ScTiRuFe (F-43m, no. 216), keeping the ScZrRuFe lattice
functional: DFT (LDA)
net moment: 0.08 μB per atom